Within r²SCAN, Mn3InC (Pm-3m) is found to have a formation energy E_f of the most favorable swap defect between two different elements of 2.31 eV. Rb2AgBiF6 (Fm-3m) was studied in optB86b-vdW, where its atomic volume equals 20.0 Å^3/atom. A (130) slab of Hf6IrN4 (No. 63) was studied in r²SCAN, where its surface energy σ equals 1.77 J/m². Within HSE06, Li7Ti7Nb5O30 (No. 143) is found to have a computed electronic band gap of 4.04 eV. In5Se8 (F-43m) was studied in r²SCAN+rVV10, where its theoretical density equals 5.77 g/cm3, its decomposition energy (negative if stable) equals 62 meV/atom, its energy of cohesion equals 3.27 eV per atom and its Fermi-level density of states equals 0.80 per eV per atom. Within r²SCAN, TiCu3Al (Cmcm) is found to have a magnetic moment of 0.00 μ_B/atom. Within r²SCAN+rVV10, LaZrRh (No. 139) is found to have an atomic volume of 24.2 Å^3/atom. Within r²SCAN, NaHf3N4 (No. 12) is found to have a theoretical density of 10.84 g/cm3, a decomposition energy (negative if stable) of 9 meV/atom, an energy of cohesion of 6.63 eV per atom and a Fermi-level density of states of 0.17 per eV per atom. Sc2TeSe (No. 160) was studied in r²SCAN, where its magnetic moment equals 0.00 μ_B/atom. Within r²SCAN+D4, As8Se3 (No. 166) is found to have a shear modulus μ of 23 GPa and an E-modulus of 57 GPa. A (210) slab of Ti2Ge (No. 62) (slab: large) was studied in r²SCAN, where its F adsorption energy (r2SCAN) equals -2.729 eV. Within r²SCAN+rVV10, LiBeN (No. 14) is found to have a theoretical density of 1.99 g/cm3, a decomposition energy (negative if stable) of 6 meV/atom and an energy of cohesion of 4.46 eV per atom.